DFT results

crystal; space group; case; theory; remark; formation energy [eV per atom]
Mo4InAlC2; P-6m2, no. 187; -; MS2; doubtful: it includes the strain energy of another functional's geometry; -0.05
GdAlH6; R-3m; -; DFT-r2SCAN; -; -0.36
Pt2PbSi2; P63/mmc, no. 194; -; PET-MAD-S 1.6 (machine-learned potential); -; -0.46
C9H14F6N2O4; P21; -; HSE06+D3(BJ); doubtful: it includes the strain energy of another functional's geometry; -0.79
Sc4SSeTe4; Cm, no. 8; -; r2SCAN+D3(BJ); -; -1.60
SrHfSe3; I4/mcm; -; DFT-r2SCAN; -; -1.79
K2SrZn2Se3S; P1, no. 1; ordered, space group P1, 41% unlike pairs; SevenNet-0 (machine-learned potential); -; -1.22
WV3S4Se2Te2; P3m1, no. 156; -; rev-vdW-DF2; -; -0.71
K4Sn4As2SbP; Cm, no. 8; -; DFT (LDA); doubtful: it includes the strain energy of another functional's geometry; -0.38
UCu4Al8; I4/mmm, no. 139; -; PET-OMat-S (machine-learned potential); -; -0.22
C2H5F6N2Bi; P21/c, no. 14; -; r2SCAN+D4; -; -1.08
MgZr3As; Pm-3m, no. 221; -; DFT-r2SCAN; -; -0.13
Co3Si; Cmcm, no. 63; -; DFT-r2SCAN; -; -0.25
Cu2BiSbS2Cl4; Amm2, no. 38; -; vdW-DF3-opt1; doubtful: it includes the strain energy of another functional's geometry; -0.71
TiTaWCo; F-43m, no. 216; -; RPA@r2SCAN; -; -0.09
Ca2Sn2SeS3; I4/mmm, no. 139; -; DFT-PBEsol; -; -1.31